Crystal & Space group & Functional & Remark & E$_f$ [eV per atom] & measured \\
\hline
In2GaAlSb4 & R3m & AM05 & - & -0.08 & - \\
MgHg2SSe2 & Cmc21 & DFT-LDA & doubtful: it includes the strain energy of another functional's geometry & -0.57 & - \\
MgTi$_2$Sn & P4/mmm, #123 & WC & - & -0.19 & - \\
Sc$_3$Te$_2$Se & P$\bar{3}$m1, #164 & RPA@r2SCAN & doubtful: it includes the strain energy of another functional's geometry & -1.39 & - \\
Ba5N2S2 & C2/m & DFT (PBEsol) & - & -1.18 & - \\
KMg$_4$SbBi$_2$ & P4/mmm, #123 & DFT-LDA & - & -0.41 & - \\
LiBaGaBi$_2$ & I$\bar{4}$m2, #119 & PBEsol+D3(BJ) & doubtful: it includes the strain energy of another functional's geometry & -0.58 & - \\
tetragonal KN$_3$ & I4/mcm, #140 & r2SCAN meta-GGA & - & -0.19 & formation enthalpy -1.4 kJ/mol (298 K) \\
CdSnAs2 & P-4m2 & PET-OMAD-S (machine-learned potential) & - & -0.07 & CdSnAs2 (I-42d): formation enthalpy -60.7 kJ/mol \\
InGaBSb3 & Cm & r2SCAN-L & doubtful: it includes the strain energy of another functional's geometry & 0.08 & - \\
Zr$_2$AuZn & P4/mmm, #123 & HSE06 hybrid DFT & doubtful: it includes the strain energy of another functional's geometry & -0.33 & - \\
ordered Ti$_{0.25}$Hf$_{0.75}$ & P4/mmm, #123 & vdW-DF3-opt1 & - & 0.14 & - \\